Simulation summary

When subsurface F_i in Al$_{3}$Ti(110) (Al termination) (F coverage 5.7 atoms/nm² (4 per cell), most weakly bound atom at its most stable subsurface site within 2.15 Å of the surface, the rest staying adsorbed) is calculated with rev-vdW-DF2, the height h of F above the top atoms of the bare surface is -1.75 Å, the F–Al nearest-neighbour distance is 1.89 Å, the F–Ti nearest-neighbour distance is 2.21 Å, the d(F–F) to the nearest other atom of the adlayer is 4.61 Å and the Bader charge on F is -0.96 e.
We ran rev-vdW-DF2 on the transition state for diffusion of F into the Al-terminated γ-TiAl(110) surface (indices of the four-atom cell, the most weakly bound atom of an adsorbed layer of 4.4 F atoms/nm² (3 per cell), with the others left on the surface, between its most stable site on the surface and that up to 2.15 Å deep) (remark: the saddle leads to a state with another adatom moved) and found that its height h of F above the top atoms of the bare surface is -1.72 Å, its F–Al nearest-neighbour distance is 1.82 Å, its F–Ti nearest-neighbour distance is 1.96 Å, its d(F–F) to the nearest other atom of the adlayer is 2.36 Å and its Bader charge on F is -0.96 e.
We ran rev-vdW-DF2 on the transition state for F diffusion into Si-terminated ZrSi$_{2}$(021) (axes c < a < b, the most weakly bound atom of an adsorbed layer of 9.8 F atoms/nm² (6 per cell), with the others left on the surface, between its most stable site up to 2.58 Å deep and that 2.58 to 5.16 Å deep) (remark: the saddle leads to a state with another adatom moved) and found that its height h of F above the top atoms of the bare surface is -2.65 Å, its F–Si nearest-neighbour distance is 1.76 Å, its F–Zr nearest-neighbour distance is 2.31 Å, its d(F–F) to the nearest other atom of the adlayer is 3.71 Å and its Bader charge on F is -0.99 e.
We ran rev-vdW-DF2 on F absorbed interstitially just under the (100) surface of Rh (F coverage 10.4 atoms/nm² (6 per cell), most weakly bound atom at its most stable subsurface site within 2.15 Å of the surface, the rest staying adsorbed) (remark: metastable, as a structure with another adatom moved lies lower) and found that its height h of F above the top atoms of the bare surface is -0.28 Å, its F–Rh nearest-neighbour distance is 2.04 Å, its nearest F–F distance for the F atom is 2.43 Å, its d(F–F) to the nearest other atom of the adlayer is 2.43 Å and its Bader charge on F is -0.62 e.